triclinic Nb12Sn7O44 (P-1, No. 2), (010) surface plane by r2SCAN meta-GGA → surface energy 1.18 J/m2
hexagonal Zn2Mg4As2Te3 (P6_3/mmc, No. 194), (11-22) surface plane by r²SCAN+rVV10 → surface energy 0.72 J/m2
orthorhombic CdMg2F6 (Pbcn, No. 60), (311) surface plane by r²SCAN+rVV10 → surface energy 0.81 J/m2
TaZnGa2 (I-4m2), (110) surface by r2SCAN meta-GGA → surface energy 1.62 J/m2
tetragonal In2PdCdTe4 (I-42m, No. 121), (001) surface plane by r2SCAN meta-GGA → surface energy 0.23 J/m2
tetragonal CuBO2 (I-42d, No. 122), (111) surface plane by r²SCAN+U (remark: may be polar) → surface energy 0.98 J/m2
Sc3Hf6Ti3AsTe23 (P3), (0001) surface by r2SCAN meta-GGA → surface energy 0.07 J/m2
tetragonal AlHg2CuSe4 (I-4, No. 82), (110) surface plane by r²SCAN+rVV10 (remark: perhaps lowered by a distortion) → surface energy 0.58 J/m2
orthorhombic AlNi7P (Pmmm, No. 47), (001) surface plane, NM calculation by DFT-LDA → surface energy 2.24 J/m2
hexagonal ZrSc5N4 (P6_3/mmc, No. 194), (10-18) surface plane by r²SCAN+rVV10 → surface energy 2.18 J/m2
rhombohedral Os3Ce2Si (R-3m, No. 166), (0001) surface plane by r2SCAN meta-GGA → surface energy 1.55 J/m2
rhombohedral Re5W3Zr4 (R-3m, No. 166), (11-23) surface plane by r2SCAN meta-GGA → surface energy 3.17 J/m2
trigonal SnZn26Te27 (P3m1, No. 156), (11-20) surface plane by r²SCAN+rVV10 → surface energy 0.39 J/m2
InBN2 (I-42d), (110) surface by r2SCAN meta-GGA → surface energy 1.25 J/m2
orthorhombic CaGe2O5, (201) surface plane by r2SCAN meta-GGA → surface energy 1.08 J/m2
IrTe3 (Im-3), (100) surface by r²SCAN+rVV10 → surface energy 0.17 J/m2
orthorhombic Rh2NaH7 (Cmmm, No. 65), (001) surface plane by r2SCAN meta-GGA → surface energy 0.69 J/m2
cubic Pt8Ru8Sc15Si (F-43m, No. 216), (110) surface plane by r2SCAN meta-GGA → surface energy 1.83 J/m2
α-Mg2V2O7 (P21/c), (010) surface by r2SCAN meta-GGA → surface energy 0.62 J/m2
tetragonal Cs2SH2Se (P4_2/m, No. 84), (121) surface plane by r²SCAN+rVV10 → surface energy 0.25 J/m2
rock-salt lanthanum monotelluride, (001) surface plane by r2SCAN meta-GGA → surface energy 0.42 J/m2
Ti3Os5Ge2 (R-3m), (10-17) surface by r2SCAN meta-GGA → surface energy 2.77 J/m2
tetragonal AlIr2Mg (P4/mmm, No. 123), (102) surface plane by r2SCAN meta-GGA → surface energy 2.33 J/m2
monoclinic Al4Ga3SbAs6 (C2, No. 5), (20-1) surface plane by r2SCAN meta-GGA → surface energy 0.85 J/m2